Calculated properties

With EAM (force field), we obtain for Ag₅Cu₃ (space group P4/mmm) an arithmetic mean of the Voigt and Reuss shear moduli of 35.80 GPa, a modulus of elasticity (Hill average) of 97.54 GPa, an elastic stiffness c11 of 175.8 GPa, an elastic stiffness c12 of 73.40 GPa, an elastic stiffness c13 of 107.1 GPa and an elastic stiffness c33 of 135.4 GPa. With HSE06, we obtain for TiHfSb (space group I4/mmm) a mean atomic volume of 20.6 A^3/atom. With SG4, we obtain for SnGeO4 (space group I-4m2) a calculated energy gap of 1.30 eV. With HISS+SOC, we obtain for ordered ScNbSn₀.₂₅Ge₀.₇₅ (space group I4mm) a mean atomic volume of 19.5 A^3/atom. Calculations on TaSi₃C₄ (space group R3m) with HSE06 (remark: doubtful: it includes the strain energy of another functional's geometry) yield an enthalpy of formation of -0.09 eV/atom. With MS0, we obtain for ordered In₀.₅Ga₀.₅YN₂ (space group R3m) an electron effective mass of 0.14 mₑ. Calculations on SrCa₂SnO (space group P4/mmm) with MACE-MPA-0 (machine-learned potential) yield an enthalpy of formation of -1.63 eV/atom. With LDA+SOC, we obtain for Ti₂TaAl₃ (space group P3̄m1) a DOS within ~0.2 eV of EF of 0.681 states/eV per atom. With HSEsol, we obtain for InGaSSe (space group R3m) (-2% biaxial strain in the (0001) plane) a calculated energy gap of 1.83 eV. With PBEsol, we obtain for Zn₃Al₅ (space group Cmmm) (remark: without LO-TO splitting) a highest optical phonon frequency at Γ of 309 cm-1. Calculations on Zn2SnSiAs2P2 (space group P1) with PBEsol+U yield a calculated energy gap of 1.13 eV. With HISS, we obtain for AgAuCdSiS₄ (space group I4̄) a calculated energy gap of 2.20 eV. Calculations on InPt₂Si₂ (space group C2/m) with HSE06 yield an enthalpy of formation of -0.60 eV/atom. Calculations on TiRh (space group P2/m) with PBEsol yield a DOS within ~0.2 eV of EF of 0.940 states/eV per atom. Calculations on AuBi (space group Cmcm) with PBEsol yield a bulk modulus K of 56 GPa. Calculations on CdInPSe (space group R3m) (-1.5% uniaxial strain along [0001]) with r²SCAN yield a mean atomic volume of 27.0 A^3/atom. With r²SCAN, we obtain for VIr₂Rh (space group P4/mmm) (biaxial ε∥ = -1%, (110) plane) a mean atomic volume of 13.5 A^3/atom. Calculations on Zn₂CdGe₃As₆ (space group C2) with LDA (remark: doubtful: it includes the strain energy of another functional's geometry) yield an enthalpy of formation of -0.06 eV/atom. With HSE06, we obtain for Ag₂ZnSnS₄ (space group I4̄2m) (biaxial ε∥ = +1.5%, (001) plane) a calculated minimum direct energy gap of 1.349 eV, a strain energy per atom of 1.970 meV/atom and a direction-averaged in-plane stress σip (positive for tension) of 0.894 GPa. Calculations on ordered Hf₀.₅Zr₀.₅O₂ (space group Pmn2₁) (uniaxial ε_[100] = +3%, ε⊥ = 0) with PBEsol yield a strain energy per atom of 9.000 meV/atom and an applied uniaxial stress (σ > 0 for tension) of 9.307 GPa. With PBEsol, we obtain for Zr2MoCu (space group P4/mmm) (on the lattice of Zr2MoAu) a lowest Γ-point phonon frequency excluding acoustic modes (imaginary reported as negative) of 93.04 cm-1. Calculations on ZrPt₂S₂Se₄ (space group P3m1) (under +1.5% shear between [112̄0] and [11̄00]) with LDA yield a DOS within ~0.2 eV of EF of 0.134 states/eV per atom. Calculations on Ga4AlP3As2 (space group R3m) (+3% biaxial strain in the (10-10) plane, other dimensions held) with r²SCAN yield a strain energy per atom of 22.61 meV/atom and a direction-averaged in-plane stress σip (positive for tension) of 5.303 GPa. Calculations on Ba₂RuN₂ (space group I4/mmm) with r²SCAN (remark: doubtful) yield an enthalpy of formation of -0.59 eV/atom. With mBEEF, we obtain for ScCa₂BiO₆ (space group R3) (remark: doubtful) a mh* (harmonic average over directions) of 3.043 mₑ. Calculations on SrMgLa2 (space group Fm-3m) with r²SCAN (remark: doubtful) yield a bulk resistivity at room temperature of 149.9 μΩ-cm. With r²SCAN, we obtain for Nb₄W (space group I4/m) a mean atomic volume of 17.5 A^3/atom. With r²SCAN, we obtain for Zr₂PdGa (space group P4/mmm) a ρλ figure of merit for c-axis transport of 18.77 10⁻¹⁶ Ω m². Calculations on Ag₂ZnGeTe₄ (space group I4̄2m) with PET-MAD-S 1.6 (machine-learned potential) (remark: without LO-TO splitting) yield a highest optical phonon frequency at Γ of 218 cm-1. Calculations on MgLuYAl (space group F4̄3m) with PET-OMAD-S (machine-learned potential) yield a bulk modulus K of 57 GPa. With PBEsol, we obtain for BaZrN₂ (space group R3̄m) a bulk modulus K of 150 GPa. With DD-r²SCANH+SOC, we obtain for NaAgCdSnS₄ (space group I4̄) (same cell size and shape as NaAgZnSnS₄) a calculated energy gap of 2.67 eV.